Calculated properties

Q: What does HSE06 on r2SCAN geometries give for an In atom (bonded to 5 O; to 6 O without the defect; 2.37 Å from the defect) at an O vacancy (charge +2; the missing O was bonded to 2 In and 2 Zn; nearest metals Zn at 2.2 Å, In at 2.3 Å, In at 2.4 Å, Zn at 2.5 Å and Zn at 3.4 Å) in amorphous-phase InGaZnO4 (remark: such values missed their lab check, which had only other elements; a learned potential made the glass)?
A: The ¹¹⁵In nuclear quadrupole coupling constant (C_Q) is -173 MHz.

Q: What does a collision-limit estimate on ωB97M-V//PBE0-D3(BJ) give for the gas-phase reaction Sb(OH)2 → Sb(OH) + OH (remark: not checked against measurements)?
A: The upper bound on log10(k∞/s⁻¹) at 200 °C is -20.1, the upper bound on log10(k∞/s⁻¹) at 300 °C is -13.7 and the upper bound on log10(k∞/s⁻¹) at 400 °C is -9.2.

Q: What does r²SCAN give for Cl replacing Al at the coincidence interface between NiAl(110) and Ru(0001) (substituting on the most open Al site, one solute atom per 0.93 nm², matched at 8:15 surface cells, rotated by 30°, Ru strained by -0.2% and -2.2%) (remark: not checked against measurements; an idealized interface, with no sites tried inside the Ru)?
A: The segregation energy relative to a substitutional site in bulk NiAl (negative = favorable segregation) is -0.76 eV.

Task: estimate the TASK on r2SCAN geometries result for InGaZnO4 (R3m) doped with tantalum to 7.7×10²⁰ atoms/cm³ (6.25% of the indium sites) (non-SOC calculation, crystal with distinct Ga and Zn layers, ordered array of charge-neutral dopants, undoped lattice constants from r2SCAN) (remark: not checked against measurements).
Answer: centre of the Ta d level in the conduction band measured from the top of the valence band 4.23 eV, lowest energy of the tantalum d level in the conduction band, referenced to the top of the valence band 3.96 eV, high-energy edge of the tantalum d level in the conduction band, measured from the top of the valence band 4.42 eV, occupied fraction of the conduction-band tantalum d level 1.0 % and degree of localisation on Ta of the Ta d level in the conduction band 62 %

Task: estimate the r2SCAN+rVV10//rev-vdW-DF2 result for SiH2OH adsorbed on Si-terminated Mo3Si(110) (remark: the same calculation in rev-vdW-DF2 missed its lab check).
Answer: formation energy E_f with respect to gaseous H2O, SiH4 and H2 -2.12 eV

Q: What does r²SCAN give for Ni migration by the interstitial mechanism in ZrN [Fm-3m]?
A: The Bader charge on Ni in the most stable configuration is 0.18 e, the local magnetic moment on Ni in the most stable configuration is 0.0 μ_B, the ground-state relaxation volume is 14.4 Å³, the minimum Ni-N distance in the ground state is 2.02 Å and the minimum Ni-Zr distance in the ground state is 2.28 Å.

Task: estimate the PBEsol ΔSCF on r2SCAN+rVV10 geometries result for a surface Ge atom (bonded to 3 Ge, and to O of the adsorbate; 0.6 Å below the adsorbate-free surface's top heavy atom) beside intact adsorbed acetylacetone (enol) on clean Ge(100)-p(2×2) with buckled dimers (adsorption density 0.78 nm⁻²) (remark: a 3p hole stands in for the 3d one).
Answer: E_B(Ge 3d5/2) (adsorbate-free surface E_vac = 0, calibrated to one experimental line) 34.16 eV and Ge 3d5/2 binding energy shift relative to the substrate peak 0.33 eV

Task: estimate the r2SCAN-D4//ωB97X-D3(BJ) result for the splitting of a free GeF2(OH)2 molecule into neutral GeF(OH)2 and F fragments (remark: not checked against measurements).
Answer: energy required to break the bond at T = 0 K 5.28 eV

Q: What does r2SCAN ΔSCF give for the Bi_Si–S_Si center in Si (charge +1, atom: S with 3 Si at 2.30 Å, part of the defect) (remark: such values missed their lab check, which had only other elements; one k-point can split like atoms by about 0.3 eV; less sure, as charge may have moved towards the hole)?
A: The S 2p BE shift referenced to the sulfur-on-silicon defect with charge 0 is 0.16 eV and the core-hole screening contribution to the S 2p binding-energy shift with respect to substitutional S_Si with charge 0 is 0.26 eV.

Task: estimate the scalar-relativistic r2SCAN result for the lanthanum–hafnium neutral-atom pair in isolation (zero of energy at infinitely separated atoms, lowest electronic state obtained) (remark: not checked against measurements; r2SCAN's free La atom has a configuration that isn't the lowest in CCSD(T); lacks spin-orbit coupling, which matters here).
Answer: potential energy of interaction with the atoms 1.8 Å apart 7.158 eV, potential energy of interaction with the atoms 2 Å apart 1.021 eV, potential energy of interaction with the atoms 2.2 Å apart -1.584 eV and potential energy of interaction with the atoms 2.4 Å apart -2.419 eV

Task: estimate the HSE06-D3(BJ)//r2SCAN+rVV10 result for the reaction N-H* + SiMe3(NHSiMe3) → N-SiMe3* + SiMe3(NH2) (SiMe3(NHSiMe3) = hexamethyldisilazane) on amorphous Si3N4, surface groups: 4.3 NH2/nm² + 4.3 NH/nm² (1.16 nm² supercell) (remark: r2SCAN+rVV10 missed its lab check on barriers; its edge-sharing tetrahedra may be unusually reactive; one patch of a glass that a learned potential made; the slab has a lower form).
Answer: activation barrier relative to the adsorbed state 1.73 eV and TS energy relative to separated reactants 0.76 eV

Task: estimate the transition-state theory on rev-vdW-DF2//r2SCAN+rVV10 result for the reaction OH* + BuNH2 → C4H10N* + H2O (BuNH2 = butylamine) on amorphous Al2O3 surface with an OH density of 7.2 nm⁻² (1.11 nm² slab cell, gas phase at 10 Pa) (remark: this method missed its lab check on sticking probabilities; one patch of a glass that a learned potential made; the slab has a lower form).
Answer: Arrhenius activation energy of the reaction from the adsorbed state at 250 °C 1.50 eV, log10 of the forward rate constant from the adsorbed state (s⁻¹) at 250 °C -1.6, log10 of the rate constant of the reverse reaction in s⁻¹ at 250 °C 9.7 and log10 of the reaction probability at 250 °C -6.2

Q: What does r2SCAN+rVV10 give for bis(ethylcyclopentadienyl)ruthenium adsorbed on a full inhibitor layer of 1,3-dimethylimidazol-2-ylidene (bound by IMe → C5H7N2* + ½ H2; 3.4 per nm²), less one molecule per cell, on clean Cu(111) (1.48 nm² supercell) (remark: not checked against measurements)?
A: The adsorption energy of the intact molecule, negative when bound is -0.88 eV.

Task: estimate the CCSD(T)//ωB97X-D3(BJ) result for the reaction Li(O2CH)(g) → Li(g) + O2CH(g) (remark: not checked against measurements).
Answer: energy required to break the bond at T = 0 K 5.46 eV

Q: What does r²SCAN give for an H-occupied O vacancy in amorphous Ga-Zn oxide with Ga:Zn = 1:1 (Ga-bound H in charge state 0, bond length 1.56 Å, min. H···O separation 2.40 Å) (remark: a learned potential made the glass)?
A: The Bader charge of H is -0.40 e.

Q: What does HSE06 give for V_Ga in GaP (charge -1, spin 1, about C3v symmetry, nucleus: Ga with 4 P at 2.36 to 2.37 Å, 4.61 Å from the atom with the most spin, mean of 3 alike) (remark: the isotropic part lacks core polarization)?
A: The ⁶⁹Ga principal hyperfine coupling constant (smallest in magnitude) is -4.84 MHz, the ⁶⁹Ga principal hyperfine coupling constant (second largest in magnitude) is -5.00 MHz and the gallium-69 hyperfine parameter along the principal axis of strongest coupling is -5.31 MHz.

Q: What does PBE0-D3(BJ) give for the gas-phase reaction BCl2(dmae) → BCl2 + dmae (dmae: 2-dimethylaminoethoxo)?
A: The B-O bond distance to the departing ligand in the reactant complex is 1.409 Å, the B-N bond distance to the departing ligand in the reactant complex is 1.662 Å, the sum of Wiberg-Mayer bond orders to the leaving ligand is 1.59, the QTAIM charge of the leaving ligand in the reactant is -0.71 e and the non-ZPE-corrected dissociation energy to fragments in their unrelaxed geometries is 709 kJ/mol.

Task: estimate the LDA result for praseodymium-doped ZrO2 in the polar Pca2_1 phase, Pr on 6.25% of cation sites with compensating V_O on 1.56% of O sites (fully relaxed, one Zr30Pr2O63 special quasirandom structure (SQS), single-domain, x_1 along the long axis and x_3 along P, with P referenced to fluorite) (remark: not checked against measurements).
Answer: piezoelectric modulus e33 -1.88 C m⁻², piezoelectric modulus e31 -1.02 C m⁻², piezoelectric modulus e32 -1.74 C m⁻², piezoelectric modulus e15 -0.15 C m⁻² and piezoelectric modulus e24 0.76 C m⁻²

Q: What does PBE0-D3(BJ) on r2SCAN+rVV10 geometries give for the reaction Si-C + H2O → Si-OH + H-C of one molecule with one Si-C bond in a-SiCN:H (39 at.% H, Si36N22C28H54) (for one 1.89 Å bond chosen to give a low-energy product, with 1 H, 1 N and 2 C around the Si under attack and 1 H plus 3 Si around the leaving C, at 90°, 110° and 146° to the bond) (remark: the glass is a bond-switching model)?
A: The theoretical HOMO–LUMO gap at Γ of the initial molecule-free cell is 5.49 eV, the theoretical cell bandgap at the Γ point with the molecule adjacent, prior to reaction is 5.42 eV, the theoretical Γ-point band gap of the cell at the transition state is 5.59 eV and the theoretical product-state energy gap of the cell at the Gamma point is 5.41 eV.

Task: estimate the HISS result for a near-interface V_O at the 4H-SiC(0001)/Al2O3 interface (interface 2, 4H-SiC (000-1) (C face)/amorphous Al2O3, d = 1.8 Å into the Al2O3, site bonded to 3 Al atoms) (remark: one site in one model; includes a wider rearrangement of the stack; not converged with the cell's size; a lower structure may be missing; the same calculation in HSE06 missed its lab check).
Answer: effective correlation energy U (negative for negative-U behavior), charge state +1 0.47 eV

Q: What does r2SCAN+rVV10 give for the etch step *MoOF + *F → MoOF2(g) (the Mo is an adatom, and takes F from the terrace) on Mo(110) with 0.9 F/nm² on the terrace (1.12 nm² surface cell) (remark: the open-shell product is less sure)?
A: The ΔE_ZPE for the reaction to the separated products is -0.03 eV.

Task: estimate the r2SCAN+rVV10//rev-vdW-DF2 result for monoclinic WAl4 [Cm, no. 8].
Answer: formation energy -0.14 eV/atom

Task: estimate the r2SCAN ΔSCF result for an In atom (with a share of the trapped electrons; neighbours O at 2.09, 2.10, 2.19 and 2.21 Å; nearest metal Ga at 2.97 Å; 1.91 Å from the defect) at an O vacancy (charge 0; the missing O was bonded to 2 In and 1 Ga; nearest metals Ga at 1.7 Å, In at 1.9 Å, In at 2.0 Å, Ga at 3.7 Å and In at 3.7 Å) in amorphous In-Ga mixed oxide with a molar In-to-Ga ratio of 1:1 (remark: not checked against measurements; a learned potential made the glass; the structure isn't a minimum in HSE06).
Answer: In 3d core-level shift (CLS) from the mean In binding energy in the pristine film -0.03 eV

Q: What does ωB97M-V//ωB97X-D3(BJ) give for the gas-phase dissociation GeH2Cl2⁺ → GeH2Cl + Cl⁺ (remark: not checked against measurements)?
A: The dissociation energy D_0 is 6.15 eV.